Within r2SCAN+rVV10, against HSE06's band edges, the Hᵢ defect in Ag₃InGa₂Se₆ (I-4) is found to have a defect's deepest level, from the nearer band edge of 0.11 eV, a defect's donor level, below the conduction-band bottom of 0.11 eV, a defect's acceptor level, above the valence-band top of 1.15 eV and a formation energy of interstitial H⁺ at the valence-band top of 0.78 eV.